Simulation summary

compound  symmetry  case  theory  remark  result
Be/Sn co-substituted wurtzite AlN with cation-site fractions of 16.7% Be and 16.7% Sn  -  unstressed, disorder represented by a single Al32Be8Sn8N48 quasirandom cell  r2SCAN  the same calculation in r2SCAN+rVV10 missed its lab check  electromechanical coupling coefficient k_t² 5.1 %
gas-phase dissociative electron attachment e⁻ + BMe2(CH2tBu) → BMe2 + CH2tBu⁻  -  -  PBE0-D3(BJ)//ωB97X-D3(BJ)  not checked against measurements  thermochemical threshold at 0 K 4.12 eV
hydrogenated amorphous silicon carbonitride (SiCN:H) with 39% H (modelled as Si36N22C28H54)  -  one H2O molecule, at one cell's bottleneck, centred 1.24 Å from the nearest atom of the undisturbed glass, closest contact H to N 1.76 Å, at the transition state  r2SCAN+rVV10  the glass is a bond-switching model; for the intact gas, which may also react with the glass  ω_harm of the guest (highest mode, fixed host) 3800 cm-1; 2nd highest harmonic frequency of the guest (host atoms fixed) 3430 cm-1; 3rd highest harmonic frequency of the guest (host atoms fixed) 1600 cm-1; 4th highest guest harmonic frequency in the frozen-host approximation 730 cm-1; 5th highest guest harmonic frequency in the frozen-host approximation 520 cm-1; 6th highest guest harmonic frequency in the frozen-host approximation 330 cm-1
amorphous WO3 with 4.1 OH/nm² (model of the native oxide on W)  -  reaction pyridine → C5H5N(H)* (in which the surface's O-H bond parts, with what it took from the surface in brackets), in-plane cell area 1.46 nm², pressure of the gas 10 Pa  transition-state theory on rev-vdW-DF2//r2SCAN+rVV10  this method missed its lab check on sticking probabilities; no saddle was found; one patch of a glass that a learned potential made; the product can fall back, so it assumes a further step that takes 1 s  lg(r_net / s⁻¹) per site, competing pathways excluded, T = 150 °C 1.5; lg(r_net / s⁻¹) per site, competing pathways excluded, T = 250 °C -1.2; lg(r_net / s⁻¹) per site, competing pathways excluded, T = 350 °C -3.0; lg(r_net / s⁻¹) per site, competing pathways excluded, T = 450 °C -4.3
amorphous SiO2 with 4.1 OH per nm²  -  MoO2Cl2 adsorbed on a full inhibitor layer of butanoic acid (bound by nPrCOOH + OH* → C4H7O2* + H2O; 3.4 per nm²), less one molecule per cell,, 1.45 nm² cell  optB88-vdW//r2SCAN+rVV10  not checked against measurements; one patch of a glass that a learned potential made; the slab has a lower form  adsorption energy for molecular (undissociated) adsorption, negative if favorable -0.84 eV
gas-phase reaction Ti(OH)4 → Ti(OH)3 + OH  -  -  ωB97M(2)//PBE0-D3(BJ)  not checked against measurements  bond dissociation enthalpy (BDE) at 298 K 438.3 kJ/mol
single Pd atom on freestanding 1T-TiS2 monolayer with two S vacancies at nearest sites on opposite faces  -  as adsorbed  r2SCAN+rVV10  -  Bader partial charge of palladium -0.52 e; Hirshfeld moment on Pd 0.00 Bohr magnetons; total spin moment M_tot 1.96 Bohr magnetons; nearest-neighbour Pd–S distance 2.39 Å; nearest-neighbour Pd–Ti distance 2.49 Å
amorphous Si3N4 with 4.3×10¹⁴ cm⁻² NH2 and 4.3×10¹⁴ cm⁻² NH  -  Mo(CO)6 adsorbed on a full inhibitor layer of trichloro(propyl)silane (bound by Si(nPr)Cl3 + H* → SiC3H7Cl2* + HCl; 2.6 per nm²), lateral cell area: 1.16 nm²  transition-state theory on ωB97M-V//r2SCAN+rVV10  not checked against measurements; one patch of a glass that a learned potential made; the slab has a lower form; with estimated vibrations  Arrhenius Ea for molecular desorption at 250 °C 0.56 eV; decadic logarithm of the molecular desorption rate constant in s⁻¹ at 150 °C 9.7; decadic logarithm of the molecular desorption rate constant in s⁻¹ at 250 °C 11.0; decadic logarithm of the molecular desorption rate constant in s⁻¹ at 350 °C 11.8
magnesium-doped Hf0.5Zr0.5O2 in the polar Pca2_1 phase, Mg on 3.12% of cation sites with compensating V_O on 1.56% of O sites  -  (001) film with εxx = εyy = -3% in the film plane, one quasirandom Zr16Hf15MgO63 supercell, monodomain, index 1 for the long axis, index 3 for the polarization direction relative to fluorite  r2SCAN  not checked against measurements  stiffness coefficient C11 455 GPa; stiffness coefficient C22 399 GPa; stiffness coefficient C33 434 GPa; stiffness coefficient C23 164 GPa; stiffness coefficient C13 143 GPa; stiffness coefficient C12 214 GPa
adsorbed H atom on the Ir(100) surface  -  1.7 H/nm², most stable site  rev-vdW-DF2  the real surface reconstructs, unlike this one; not fully relaxed  ν_min(H) (lowest of 3 modes, fixed host) 421 cm-1; frequency ν of the second stiffest of the three localized H modes with the host held fixed 884 cm-1; wavenumber ν̃ of the highest of three localised hydrogen vibrations in a static lattice 1368 cm-1
gas-phase ion-pair formation e⁻ + RhCp(NH3) → RhCp⁻ + NH3⁺ + e⁻  -  -  PBE0-D3(BJ)//ωB97X-D3(BJ)  not checked against measurements  thermochemical threshold at 0 K 10.44 eV
gaseous Ga(OEt)3⁺  -  doublet, cation of: triethoxogallium  ωB97X-D3(BJ)  -  shortest Ga–O bond length (central atom to ligand) 1.728 Å; longest centre–ligand distance r_max(Ga–O) 1.964 Å; O-Ga-O bond angle (min.) 98 deg; widest O–Ga–O angle 157 deg
Si(CH3)2(N(CH3)2) on the (110) surface of tungsten  -  -  rev-vdW-DF2  -  net adsorbate charge (Bader partitioning of the electron density) -0.29 e; ΔΦ (after minus before adsorption) at one adsorbate per 1.14 nm² -1.05 eV; highest harmonic wavenumber of the adsorbate 3039 cm-1
a shorted capacitor of polar (Pca21) Hf0.5Zr0.5O2 (111) between Ru(0001) electrodes  -  6 cation planes thick, ordered alloy, hcp Ru strained to fit the film, abrupt single-domain model, polarization counted from cubic fluorite, with 1 O added for each outermost cation at its top interface, polarized away from the top interface  r2SCAN+rVV10  not checked against measurements  out-of-plane electric field in the film (negative when opposite to the polarization) -4.1 MV/cm
bare ruthenium(0001)  -  (cyclopentadienyl)tris(dimethylamido)hafnium adsorbed on a full inhibitor layer of methanethiol (bound by MeSH → CH3S* + ½ H2; 6.3 per nm²), less one molecule per cell,, lateral cell area: 1.57 nm²  rev-vdW-DF2//r2SCAN+rVV10  not checked against measurements  adsorption energy for molecular (undissociated) adsorption, negative if favorable -0.60 eV
germanium-I  -  silver substitutional, μ_tot(q = 0) = 1 μB, μ_tot(q = -1) = 2 μB  HISS + one-dimensional multiphonon theory with HSE06 coupling  the spin is unsure; from an extrapolated curve; other routes probably dominate; such values missed their lab check badly, and real capture can be far faster  σp (direct multiphonon, 300 K, q = -1) 4.1e-18 cm²
step CpTiCl3 + AlI2 -> CpTiCl2 + AlClI2 (all species adsorbed) on Al-terminated gamma-TiAl(110)  -  -  optB88-vdW//rev-vdW-DF2  this method puts whole depositions too far uphill  surface reaction energy ΔE, each adsorbate in its own cell -0.84 eV
amorphous In-Ga-Zn oxide (In:Ga:Zn = 1:3:6)  -  Zn atom (bonded to 4 O; to 3 O without the defect; 3.68 Å from the defect) at interstitial H (charge +1; as a hydroxyl; nearest metals Ga at 2.4 Å, Zn at 2.4 Å, Zn at 2.6 Å, Ga at 3.2 Å and Zn at 3.4 Å)  r2SCAN  such values missed their lab check; a learned potential made the glass  nuclear quadrupole coupling constant C_Q of ⁶⁷Zn 36.1 MHz; electric field gradient asymmetry parameter 0.52
CaRh2Ge2  I4/mmm, #139  J ∥ [010] on (100), single crystal, Fuchs-Sondheimer-type diffuse surfaces with p = 0  r2SCAN + a Boltzmann size-effect model  not checked against measurements; its bulk resistivity comes from a calculation that missed its lab check  square-wire resistivity at 295 K and 5 nm linewidth 65.0 μΩ·cm; square-wire resistivity at 295 K and 10 nm linewidth 40.6 μΩ·cm; square-wire resistivity at 295 K and 20 nm linewidth 28.3 μΩ·cm
bixbyite indium(III) oxide  -  indium-site aluminum, S6 site of the In sublattice, no net charge  PBEsol (partly with r2SCAN force constants) + T-matrix and Boltzmann transport  the same calculation in r2SCAN missed its lab check  defect density required to reduce the lattice thermal conductivity by 10% at room temperature 1.9e+20 cm⁻³
gaseous c-C4H3F5  -  name: 1,1,2,2,3-pentafluorocyclobutane  B2GP-PLYP-D3(BJ)//ωB97X-D3(BJ)  not checked against measurements; the ion is at best metastable  adiabatic electron affinity (anion optimises to a greatly stretched structure) -0.38 eV; vertical detachment energy of the anion (strongly elongated geometry) 2.74 eV
interstitial H in a non-crystalline In-Ga-Zn mixed oxide (In:Ga:Zn = 4:1:1 by moles of metal)  -  S1 (174-atom structural model)  HSE06 + transition-state theory with r2SCAN prefactors  a learned potential made the glass; the activation energy is too high, to judge by measurements  Ea of defect diffusion in charge state +1, 100–400 °C 1.56 eV; log10 of the frequency factor D0 for diffusion in cm²/s, charge +1, 100–400 °C -1.1
MoBr4 adsorbed on the Mo (110) facet  -  -  detailed balance with unit sticking on rev-vdW-DF2  this method missed its lab check on binding energies; some starts fell apart, so it may be short-lived  log10(k_des/s⁻¹) at 200 °C -49.0; log10(k_des/s⁻¹) at 300 °C -37.4; log10(k_des/s⁻¹) at 400 °C -29.2
Si2N2O  Cmc21  Co on Si's site, in its lowest form at each charge  HSE06  the supercell may bias an open shell's anisotropy; not checked against measurements  rate of change of the formation energy with equibiaxial tensile strain in (001), charge -2, Fermi level at the top of the valence band -237 meV/%; rate of change of formation energy with axial tensile strain, stress applied along [100] only, charge -2, electron chemical potential at the valence band maximum -130 meV/%